{"compound": "CH2C(O)CHC(CH2)O adsorbed on Ru(0001) precovered with 3.9 CO per nm²", "system": "1.02 nm² cell", "method": "rev-vdW-DF2", "minimum adsorbate–surface C–Ru distance [angstrom]": 2.16, "minimum adsorbate–surface O–Ru distance [angstrom]": 2.04, "longest carbon-carbon bond length in the adsorbate [angstrom]": 1.47, "C-O bond length of the adsorbed species [angstrom]": 1.32}